Calculated properties

crystal & case & functional & remark & result \\
\hline
glassy In₂O₃ & reaction In-O + H2S → In-SH + H-O of one molecule with one In-O bond, at one 2.1 Å bond picked as typical, with the attacked In bonded to 5 O, and the leaving O to 4 In at angles of 99°, 106° and 126° to the bond & transition-state theory on r2SCAN+rVV10 & not checked against measurements; a learned potential made the glass; other bonds change too; the search is unsure in glasses with a metal; includes a lasting rearrangement of the glass; no tunnelling or back reaction & log10 of the rate per bond in s⁻¹ (in equilibrium with the gas at 1 bar, 400 °C) -25.2; log10 of the rate per bond in s⁻¹ (in equilibrium with the gas at 1 bar, 900 °C) -12.5 \\
glassy LaAlO₃ & reaction Al-O + H2O → Al-OH + H-O of one molecule with one Al-O bond, at one 1.73 Å bond picked as typical, with the attacked Al bonded to 4 O, and the leaving O to 2 Al and 2 La at angles of 84°, 118° and 131° to the bond & transition-state theory on r2SCAN+rVV10 & not checked against measurements; a learned potential made the glass; other bonds change too; the search is unsure in glasses with a metal; the attacked bond doesn't fully break; no tunnelling or back reaction & log10 of the rate per bond in s⁻¹ (in equilibrium with the gas at 1 bar, 400 °C) -3.4; log10 of the rate per bond in s⁻¹ (in equilibrium with the gas at 1 bar, 900 °C) 0.3 \\
amorphous SiO₂ with one OH group per six Si atoms (Si₃₆O₇₅H₆ model) & reaction Si-O + CH3OH → Si-OCH3 + H-O of one molecule with one Si-O bond, at one 1.64 Å bond picked as typical, with the attacked Si bonded to 4 O, and the leaving O to 2 Si at an angle of 132° to the bond & transition-state theory on r2SCAN+rVV10 & not checked against measurements; the glass is a bond-switching model; leaves out any barrier to the bond's final parting; includes a lasting rearrangement of the glass; no tunnelling or back reaction & log10 of the rate per bond in s⁻¹ (in equilibrium with the gas at 1 bar, 400 °C) -8.1; log10 of the rate per bond in s⁻¹ (in equilibrium with the gas at 1 bar, 900 °C) -3.1 \\
glassy Ta₃N₅ & reaction Ta-N + NH3 → Ta-NH2 + H-N of one molecule with one Ta-N bond, at one 2.06 Å bond picked as typical, with the attacked Ta bonded to 5 N, and the leaving N to 4 Ta at angles of 100°, 112° and 134° to the bond & transition-state theory on r2SCAN+rVV10 & not checked against measurements; a learned potential made the glass; other bonds change too; may be several orders of magnitude too high; the search is unsure in glasses with a metal; the attacked bond doesn't fully break; no tunnelling or back reaction & log10 of the rate per bond in s⁻¹ (in equilibrium with the gas at 1 bar, 25 °C) -32.8 \\